1. α-aluminium oxide in R-3c, nitrogen at the oxygen position (N_O), overall spin moment 1 μB when the defect charge is +2, 0 μB when it is +1: r²SCAN (remark: the spin is unsure; from an extrapolated curve; such values missed their lab check) Franck–Condon shift d_FC in charge state +2, from the geometry of charge state +1 1.49 eV, HR factor, q = +2, starting at the q = +1 geometry 22
2. zinc-blende gallium(III) arsenide, pair made of oxygen at the arsenic position and the arsenic vacancy (O_As–V_As), net spin moment: 1 μB for charge +1, 0 μB for charge 0, metastable defect configuration for charge +1: HISS (remark: one charge is never the lowest (negative U); from an extrapolated curve; such values missed their lab check) Franck–Condon shift d_FC in charge state +1, from the geometry of charge state 0 0.60 eV
3. diamond cubic Si in Fd-3m, Au on Si's site next to Ga on Si's site, net spin 2 μB at charge 0 and 1 μB at charge -1: r²SCAN (remark: the spin is unsure; such values missed their lab check) Franck–Condon shift d_FC in charge state 0, from the geometry of charge state -1 0.12 eV, HR factor, q = 0, starting at the q = -1 geometry 8.1, 1D effective phonon energy ħΩ, charge 0, 0/-1 CCD 15 meV, Franck–Condon shift d_FC in charge state -1, from the geometry of charge state 0 0.09 eV, HR factor, q = -1, starting at the q = 0 geometry 6.5, 1D effective phonon energy ħΩ, charge -1, 0/-1 CCD 15 meV
4. wurtzite AlN in P63mc, Pd on Al's site, net spin 1 μB at charge -2 and 0 μB at charge -3: HSE (remark: such values missed their lab check) Franck–Condon shift d_FC in charge state -2, from the geometry of charge state -3 0.80 eV, HR factor, q = -2, starting at the q = -3 geometry 32, 1D effective phonon energy ħΩ, charge -2, -2/-3 CCD 20 meV, Franck–Condon shift d_FC in charge state -3, from the geometry of charge state -2 0.85 eV, HR factor, q = -3, starting at the q = -2 geometry 31, 1D effective phonon energy ħΩ, charge -3, -2/-3 CCD 22 meV
5. cubic aluminium arsenide, hydrogen interstitial defect (H_i), overall spin moment 1 μB when the defect charge is 0, 0 μB when it is -1: r²SCAN (remark: one charge is never the lowest (negative U); from an extrapolated curve; such values missed their lab check) Franck–Condon shift d_FC in charge state 0, from the geometry of charge state -1 0.64 eV, HR factor, q = 0, starting at the q = -1 geometry 30
6. quartz (silicon dioxide) in P3_221, pair made of magnesium at the silicon position and the oxygen vacancy (Mg_Si–V_O), overall spin moment 1 μB when the defect charge is +1, 0 μB when it is 0: r²SCAN (remark: such values missed their lab check) Franck–Condon shift d_FC in charge state +1, from the geometry of charge state 0 0.67 eV, HR factor, q = +1, starting at the q = 0 geometry 14, 1D effective phonon energy ħΩ, charge +1, +1/0 CCD 30 meV, Franck–Condon shift d_FC in charge state 0, from the geometry of charge state +1 0.75 eV, HR factor, q = 0, starting at the q = +1 geometry 16, 1D effective phonon energy ħΩ, charge 0, +1/0 CCD 32 meV
7. zinc-blende GaP in F-43m, Zr on Ga's site, net spin 0 μB at charge +1 and 1 μB at charge 0: r²SCAN (remark: such values missed their lab check) Franck–Condon shift d_FC in charge state +1, from the geometry of charge state 0 0.09 eV, HR factor, q = +1, starting at the q = 0 geometry 3.6, 1D effective phonon energy ħΩ, charge +1, +1/0 CCD 22 meV, Franck–Condon shift d_FC in charge state 0, from the geometry of charge state +1 0.09 eV, HR factor, q = 0, starting at the q = +1 geometry 3.5, 1D effective phonon energy ħΩ, charge 0, +1/0 CCD 22 meV
8. hexagonal lanthanum(III) oxide, tin at the lanthanum position (Sn_La), net spin moment: 0 μB for charge +1, 1 μB for charge 0, metastable defect configuration for charge +1: HISS (remark: one charge is never the lowest (negative U); such values missed their lab check) Franck–Condon shift d_FC in charge state +1, from the geometry of charge state 0 1.44 eV, HR factor, q = +1, starting at the q = 0 geometry 49, 1D effective phonon energy ħΩ, charge +1, +1/0 CCD 26 meV, Franck–Condon shift d_FC in charge state 0, from the geometry of charge state +1 1.60 eV, HR factor, q = 0, starting at the q = +1 geometry 50, 1D effective phonon energy ħΩ, charge 0, +1/0 CCD 29 meV
9. rutile titania in P4_2/mnm, zinc at the titanium position (Zn_Ti), overall spin moment 1 μB when the defect charge is -1, 0 μB when it is -2: DD-r²SCAN (remark: one charge is never the lowest (negative U); depends on the cell's size; from an extrapolated curve; such values missed their lab check) Franck–Condon shift d_FC in charge state -1, from the geometry of charge state -2 1.25 eV, HR factor, q = -1, starting at the q = -2 geometry 34
10. zinc-blende gallium(III) antimonide, antimony vacancy (V_Sb), overall spin moment 1 μB when the defect charge is 0, 0 μB when it is -1: HISS (remark: one charge is never the lowest (negative U); the same atoms are lower as another defect; from an extrapolated curve; such values missed their lab check) Franck–Condon shift d_FC in charge state 0, from the geometry of charge state -1 0.65 eV
11. monoclinic indium gallium zinc oxide in P2/m, pair made of aluminum at the zinc position and the gallium vacancy (Al_Zn–V_Ga), ordered cation arrangement, net magnetization 1 μB (q = -1), 0 μB (q = -2): HSE (remark: one charge is never the lowest (negative U); the same atoms are lower as another defect; such values missed their lab check) Franck–Condon shift d_FC in charge state -1, from the geometry of charge state -2 0.87 eV, HR factor, q = -1, starting at the q = -2 geometry 28, 1D effective phonon energy ħΩ, charge -1, -1/-2 CCD 25 meV, Franck–Condon shift d_FC in charge state -2, from the geometry of charge state -1 1.27 eV, HR factor, q = -2, starting at the q = -1 geometry 35, 1D effective phonon energy ħΩ, charge -2, -1/-2 CCD 33 meV
12. 4H-SiC in P63mc, Cl on C's site next to interstitial H, on the hexagonal site of C, net spin 1 μB at charge +1 and 0 μB at charge 0, in a metastable form at charge +1: HSE (remark: such values missed their lab check) Franck–Condon shift d_FC in charge state +1, from the geometry of charge state 0 0.47 eV, HR factor, q = +1, starting at the q = 0 geometry 7.7, 1D effective phonon energy ħΩ, charge +1, +1/0 CCD 55 meV, Franck–Condon shift d_FC in charge state 0, from the geometry of charge state +1 0.31 eV, HR factor, q = 0, starting at the q = +1 geometry 4.9, 1D effective phonon energy ħΩ, charge 0, +1/0 CCD 54 meV
13. zinc-blende cadmium(II) telluride, osmium at the cadmium position (Os_Cd), overall spin moment 1 μB when the defect charge is +1, 2 μB when it is 0: r²SCAN (remark: the spin is unsure; such values missed their lab check) Franck–Condon shift d_FC in charge state +1, from the geometry of charge state 0 0.22 eV, HR factor, q = +1, starting at the q = 0 geometry 34, 1D effective phonon energy ħΩ, charge +1, +1/0 CCD 6 meV, Franck–Condon shift d_FC in charge state 0, from the geometry of charge state +1 0.21 eV, HR factor, q = 0, starting at the q = +1 geometry 32, 1D effective phonon energy ħΩ, charge 0, +1/0 CCD 6 meV
14. monoclinic hafnium dioxide, pair made of tungsten at the hafnium position and the oxygen vacancy (W_Hf–V_O), 3-fold Hf-coordinated O site, mean distance 2.08 Å, total magnetic moment 3 μB for q = -1 and 2 μB for q = -2: DD-r²SCAN (remark: the spin is unsure; such values missed their lab check) Franck–Condon shift d_FC in charge state -1, from the geometry of charge state -2 1.02 eV, HR factor, q = -1, starting at the q = -2 geometry 33, 1D effective phonon energy ħΩ, charge -1, -1/-2 CCD 25 meV, Franck–Condon shift d_FC in charge state -2, from the geometry of charge state -1 1.05 eV, HR factor, q = -2, starting at the q = -1 geometry 30, 1D effective phonon energy ħΩ, charge -2, -1/-2 CCD 29 meV
15. wurtzite gallium(III) nitride in P6_3mc, pair made of iron at the gallium position and the nitrogen vacancy (Fe_Ga–V_N), overall spin moment 4 μB when the defect charge is 0, 3 μB when it is -1: DD-r²SCAN (remark: such values missed their lab check) Franck–Condon shift d_FC in charge state 0, from the geometry of charge state -1 0.87 eV, HR factor, q = 0, starting at the q = -1 geometry 37, 1D effective phonon energy ħΩ, charge 0, 0/-1 CCD 20 meV, Franck–Condon shift d_FC in charge state -1, from the geometry of charge state 0 0.93 eV, HR factor, q = -1, starting at the q = 0 geometry 30, 1D effective phonon energy ħΩ, charge -1, 0/-1 CCD 27 meV
16. monoclinic zirconium oxide in P2_1/c, nitrogen interstitial defect (N_i), net spin moment: 0 μB for charge +1, 1 μB for charge 0, metastable defect configuration for charge +1: HISS (remark: a lower electronic state was found; one charge is never the lowest (negative U); from an extrapolated curve; such values missed their lab check) Franck–Condon shift d_FC in charge state 0, from the geometry of charge state +1 5.23 eV
17. beta-trisilicon tetranitride in P6_3/m, pair made of oxygen at the nitrogen position and the nitrogen vacancy (O_N–V_N), on N bonded to 3 Si at 1.73 Å on average and N bonded to 3 Si at 1.74 Å on average, magnetization 0 μB per cell at charge 0 and 1 μB per cell at charge -1, not the lowest-energy form at charge -1: HSE (remark: such values missed their lab check) Franck–Condon shift d_FC in charge state 0, from the geometry of charge state -1 1.02 eV, HR factor, q = 0, starting at the q = -1 geometry 20, 1D effective phonon energy ħΩ, charge 0, 0/-1 CCD 43 meV, Franck–Condon shift d_FC in charge state -1, from the geometry of charge state 0 0.89 eV, HR factor, q = -1, starting at the q = 0 geometry 18, 1D effective phonon energy ħΩ, charge -1, 0/-1 CCD 41 meV
18. zinc-blende ZnSe in F-43m, Se on Zn's site, net spin 0 μB at charge 0 and 1 μB at charge -1: HISS (remark: a lower electronic state was found; such values missed their lab check) Franck–Condon shift d_FC in charge state 0, from the geometry of charge state -1 1.09 eV, Franck–Condon shift d_FC in charge state -1, from the geometry of charge state 0 1.14 eV
19. HfZrO4 in Pc, Ag on Hf's site, net spin 2 μB at charge +1 and 1 μB at charge 0, in a metastable form at charge 0: DD-r²SCAN (remark: the same atoms are lower as another defect; such values missed their lab check) Franck–Condon shift d_FC in charge state +1, from the geometry of charge state 0 1.05 eV, HR factor, q = +1, starting at the q = 0 geometry 30, 1D effective phonon energy ħΩ, charge +1, +1/0 CCD 28 meV, Franck–Condon shift d_FC in charge state 0, from the geometry of charge state +1 1.27 eV, HR factor, q = 0, starting at the q = +1 geometry 34, 1D effective phonon energy ħΩ, charge 0, +1/0 CCD 32 meV
20. germanium-I, tungsten substitutional (W_Ge), overall spin moment 2 μB when the defect charge is 0, 1 μB when it is -1: r²SCAN (remark: the spin is unsure; one charge would lose its carrier to a band; such values missed their lab check) Franck–Condon shift d_FC in charge state 0, from the geometry of charge state -1 0.05 eV, HR factor, q = 0, starting at the q = -1 geometry 2.8, 1D effective phonon energy ħΩ, charge 0, 0/-1 CCD 19 meV, Franck–Condon shift d_FC in charge state -1, from the geometry of charge state 0 0.05 eV, HR factor, q = -1, starting at the q = 0 geometry 2.8, 1D effective phonon energy ħΩ, charge -1, 0/-1 CCD 19 meV
21. β-gallia in C2/m, pair made of nitrogen at the oxygen position and the oxygen vacancy (N_O–V_O), at O sites with 4 Ga neighbors (average 2.01 Å) and 3 Ga neighbors (average 1.87 Å), spin moment 0 μB in the +3 charge state and 1 μB in the +2 charge state: HSE (remark: a lower electronic state was found; the pair isn't bound at some charges; from an extrapolated curve; such values missed their lab check) Franck–Condon shift d_FC in charge state +2, from the geometry of charge state +3 3.80 eV, HR factor, q = +2, starting at the q = +3 geometry 110
22. bixbyite In2O3 in Ia-3, C on O's site, net spin 1 μB at charge +5 and 0 μB at charge +4, in a metastable form at charge +4: r²SCAN (remark: it has rearranged away from the named sites; one charge is never the lowest (negative U); the same atoms are lower as another defect; an unsure charge correction; such values missed their lab check) Franck–Condon shift d_FC in charge state +5, from the geometry of charge state +4 0.61 eV, HR factor, q = +5, starting at the q = +4 geometry 44, 1D effective phonon energy ħΩ, charge +5, +5/+4 CCD 9 meV, 1D effective phonon energy ħΩ, charge +4, +5/+4 CCD 12 meV
23. cubic carbon in Fd-3m, zinc substitutional (Zn_C), overall spin moment 1 μB when the defect charge is -1, 0 μB when it is -2: DD-r²SCAN (remark: such values missed their lab check) Franck–Condon shift d_FC in charge state -1, from the geometry of charge state -2 0.16 eV, HR factor, q = -1, starting at the q = -2 geometry 2.6, 1D effective phonon energy ħΩ, charge -1, -1/-2 CCD 61 meV, Franck–Condon shift d_FC in charge state -2, from the geometry of charge state -1 0.16 eV, HR factor, q = -2, starting at the q = -1 geometry 2.5, 1D effective phonon energy ħΩ, charge -2, -1/-2 CCD 64 meV
24. hafnon (hafnium orthosilicate), iron at the hafnium position (Fe_Hf), overall spin moment 6 μB when the defect charge is 0, 5 μB when it is -1: r²SCAN (remark: the spin is unsure; from an extrapolated curve; such values missed their lab check) Franck–Condon shift d_FC in charge state 0, from the geometry of charge state -1 0.34 eV, HR factor, q = 0, starting at the q = -1 geometry 4.4
25. zincite (zinc(II) oxide), phosphorus at the oxygen position (P_O), net spin moment: 0 μB for charge +5, 1 μB for charge +4, metastable defect configuration for charge +5: HISS (remark: it has rearranged away from the named sites; the same atoms are lower as another defect; one charge is never the lowest (negative U); an unsure charge correction; such values missed their lab check) Franck–Condon shift d_FC in charge state +5, from the geometry of charge state +4 1.39 eV, HR factor, q = +5, starting at the q = +4 geometry 76, 1D effective phonon energy ħΩ, charge +5, +5/+4 CCD 16 meV, 1D effective phonon energy ħΩ, charge +4, +5/+4 CCD 18 meV, free-to-bound emission linewidth at 0 K (hole capture in charge state +4) 0.44 eV
26. zinc-blende boron monophosphide in F-43m, cobalt at the boron position (Co_B): r²SCAN with HSE06 band edges (remark: unreliable, as a larger cell changes the relaxation energy greatly; this method missed its lab check on levels) reorganization energy for electron capture by the q = +1 defect 0.31 eV
27. c-boron nitride, antisite boron on the nitrogen sublattice (B_N), overall spin moment 0 μB when the defect charge is +4, 1 μB when it is +3: HISS (remark: one charge is never the lowest (negative U); an unsure charge correction; such values missed their lab check) Franck–Condon shift d_FC in charge state +4, from the geometry of charge state +3 1.89 eV, HR factor, q = +4, starting at the q = +3 geometry 23, 1D effective phonon energy ħΩ, charge +4, +4/+3 CCD 77 meV, Franck–Condon shift d_FC in charge state +3, from the geometry of charge state +4 1.83 eV, HR factor, q = +3, starting at the q = +4 geometry 22, 1D effective phonon energy ħΩ, charge +3, +4/+3 CCD 79 meV
28. rutile germanium oxide, aluminum at the germanium position (Al_Ge), overall spin moment 1 μB when the defect charge is 0, 0 μB when it is -1: HISS (remark: from an extrapolated curve; such values missed their lab check) Franck–Condon shift d_FC in charge state 0, from the geometry of charge state -1 1.42 eV, HR factor, q = 0, starting at the q = -1 geometry 30
29. rutile stannic oxide in P4_2/mnm, indium at the tin position (In_Sn), overall spin moment 2 μB when the defect charge is +1, 1 μB when it is 0: HSE (remark: from an extrapolated curve; such values missed their lab check) Franck–Condon shift d_FC in charge state +1, from the geometry of charge state 0 1.12 eV, HR factor, q = +1, starting at the q = 0 geometry 38
30. zinc-blende ZnS in F-43m, phosphorus at the sulfur position (P_S), overall spin moment 0 μB when the defect charge is +1, 1 μB when it is 0: HSE (remark: such values missed their lab check) Franck–Condon shift d_FC in charge state 0, from the geometry of charge state +1 2.77 eV